At the HSE06 with spin–orbit coupling level, the InAs–In0.5625Al0.3125Ga0.125As0.8125Sb0.1875 heterointerface, strained to InAs (001) shows a conduction band offset (In0.5625Al0.3125Ga0.125As0.8125Sb0.1875 relative to InAs) of 0.449 eV, a valence band offset (InAs relative to In0.5625Al0.3125Ga0.125As0.8125Sb0.1875) of -0.0763 eV, a calculated band gap Eg of InAs of 0.300 eV and a calculated band gap Eg of In0.5625Al0.3125Ga0.125As0.8125Sb0.1875 of 0.673 eV. At the HSE06 with spin–orbit coupling level, the Ga0.5In0.5As–InP heterointerface, strained to InP (001) shows a conduction band offset (InP relative to Ga0.5In0.5As) of 0.292 eV, a valence band offset (Ga0.5In0.5As relative to InP) of 0.440 eV, a calculated band gap Eg of Ga0.5In0.5As of 0.652 eV and a calculated band gap Eg of InP of 1.38 eV. According to HSE06 with spin–orbit coupling, the In0.625Ga0.375As0.5625Sb0.4375–Ga0.3125Al0.6875Sb heterointerface, strained to InAs (110) has a conduction band offset (Ga0.3125Al0.6875Sb relative to In0.625Ga0.375As0.5625Sb0.4375) of 1.02 eV, a valence band offset (In0.625Ga0.375As0.5625Sb0.4375 relative to Ga0.3125Al0.6875Sb) of 0.0205 eV, a calculated band gap Eg of In0.625Ga0.375As0.5625Sb0.4375 of 0.232 eV and a calculated band gap Eg of Ga0.3125Al0.6875Sb of 1.27 eV. According to HSE06 with spin–orbit coupling, the Ga0.5In0.5P–In0.5Al0.375Ga0.125As0.8125P0.1875 heterointerface, strained to GaAs (001) has a conduction band offset (In0.5Al0.375Ga0.125As0.8125P0.1875 relative to Ga0.5In0.5P) of -0.104 eV, a valence band offset (Ga0.5In0.5P relative to In0.5Al0.375Ga0.125As0.8125P0.1875) of -0.347 eV, a calculated band gap Eg of Ga0.5In0.5P of 1.94 eV and a calculated band gap Eg of In0.5Al0.375Ga0.125As0.8125P0.1875 of 1.49 eV. According to a dielectric-dependent hybrid with spin–orbit coupling, PbHfO3/Sr0.5Pb0.5HfO3 on KTa0.75Nb0.25O3(001) (remark: this method failed a lab check: barrier for electrons) has a conduction band offset (Sr0.5Pb0.5HfO3 relative to PbHfO3) of 0.772 eV. At the HSE06 with spin–orbit coupling level, In0.3125Al0.375Ga0.3125As/InAs on InP(110) shows a conduction band offset (InAs relative to In0.3125Al0.375Ga0.3125As) of -0.415 eV, a valence band offset (In0.3125Al0.375Ga0.3125As relative to InAs) of -0.322 eV, a calculated band gap Eg of In0.3125Al0.375Ga0.3125As of 1.11 eV and a calculated band gap Eg of InAs of 0.375 eV. At the HSE06 with spin–orbit coupling level, the In0.625Al0.3125Ga0.0625As–In0.4375Al0.5625As0.4375P0.5625 heterointerface, strained to InP (001) shows a conduction band offset (In0.4375Al0.5625As0.4375P0.5625 relative to In0.625Al0.3125Ga0.0625As) of 0.440 eV, a valence band offset (In0.625Al0.3125Ga0.0625As relative to In0.4375Al0.5625As0.4375P0.5625) of 0.301 eV, a calculated band gap Eg of In0.625Al0.3125Ga0.0625As of 1.03 eV and a calculated band gap Eg of In0.4375Al0.5625As0.4375P0.5625 of 1.77 eV. According to HSE06 with spin–orbit coupling, GaAs/GaAs0.625P0.375 on GaAs0.625P0.375(001) has a conduction band offset (GaAs0.625P0.375 relative to GaAs) of 0.202 eV, a valence band offset (GaAs relative to GaAs0.625P0.375) of 0.229 eV, a calculated band gap Eg of GaAs of 1.39 eV and a calculated band gap Eg of GaAs0.625P0.375 of 1.82 eV. At the HSE06 with spin–orbit coupling level, the In0.0625Ga0.9375As0.1875Sb0.8125–In0.6875Ga0.3125As0.6875Sb0.3125 heterointerface, strained to InP0.8125Sb0.1875 (001) shows a conduction band offset (In0.6875Ga0.3125As0.6875Sb0.3125 relative to In0.0625Ga0.9375As0.1875Sb0.8125) of -0.524 eV, a valence band offset (In0.0625Ga0.9375As0.1875Sb0.8125 relative to In0.6875Ga0.3125As0.6875Sb0.3125) of 0.212 eV, a calculated band gap Eg of In0.0625Ga0.9375As0.1875Sb0.8125 of 0.504 eV and a calculated band gap Eg of In0.6875Ga0.3125As0.6875Sb0.3125 of 0.192 eV. According to HSE06 with spin–orbit coupling, the ZnSe–Cd0.3125Mg0.6875S0.9375Se0.0625 heterointerface, strained to ZnSe (001) has a conduction band offset (Cd0.3125Mg0.6875S0.9375Se0.0625 relative to ZnSe) of 0.0129 eV, a valence band offset (ZnSe relative to Cd0.3125Mg0.6875S0.9375Se0.0625) of 1.09 eV, a calculated band gap Eg of ZnSe of 2.32 eV and a calculated band gap Eg of Cd0.3125Mg0.6875S0.9375Se0.0625 of 3.43 eV. At the HSE06 with spin–orbit coupling level, the Ga0.4375Al0.5625N–GaN heterointerface, strained to GaN (10−10) shows a conduction band offset (GaN relative to Ga0.4375Al0.5625N) of -0.558 eV, a calculated band gap Eg of Ga0.4375Al0.5625N of 4.12 eV and a calculated band gap Eg of GaN of 3.22 eV. At the a dielectric-dependent hybrid with spin–orbit coupling level, the Pb0.5Ba0.5SnO3–KTaO3 heterointerface, strained to BaTiO3 (001) (remark: this method failed a lab check: barrier for electrons) shows a conduction band offset (KTaO3 relative to Pb0.5Ba0.5SnO3) of 0.335 eV. At the HSE06 with spin–orbit coupling level, the Ge0.75Si0.25–Ge0.21875Si0.78125 heterointerface, strained to Si0.5625Ge0.4375 (001) shows a conduction band offset (Ge0.21875Si0.78125 relative to Ge0.75Si0.25) of -0.365 eV, a valence band offset (Ge0.75Si0.25 relative to Ge0.21875Si0.78125) of 0.459 eV, a calculated band gap Eg of Ge0.75Si0.25 of 0.817 eV and a calculated band gap Eg of Ge0.21875Si0.78125 of 0.911 eV. At the a dielectric-dependent hybrid with spin–orbit coupling level, NaTaO3/LaAlO3 on Sr0.5Pb0.5GeO3(001) (remark: this method failed a lab check: barrier for electrons) shows a conduction band offset (LaAlO3 relative to NaTaO3) of 1.42 eV. According to a dielectric-dependent hybrid with spin–orbit coupling, the Ca0.5Pb0.5Zr0.5Hf0.5O3–KTaO3 heterointerface, strained to Ca0.5Pb0.5Zr0.5Hf0.5O3 (001) (remark: this method failed a lab check: barrier for electrons) has a conduction band offset (KTaO3 relative to Ca0.5Pb0.5Zr0.5Hf0.5O3) of -1.75 eV. According to HSE06 with spin–orbit coupling, the Hg0.625Mg0.375Se0.0625Te0.9375–Mg0.625Hg0.375Te heterointerface, strained to CdTe (001) has a conduction band offset (Mg0.625Hg0.375Te relative to Hg0.625Mg0.375Se0.0625Te0.9375) of 0.458 eV, a valence band offset (Hg0.625Mg0.375Se0.0625Te0.9375 relative to Mg0.625Hg0.375Te) of 0.257 eV, a calculated band gap Eg of Hg0.625Mg0.375Se0.0625Te0.9375 of 0.703 eV and a calculated band gap Eg of Mg0.625Hg0.375Te of 1.42 eV.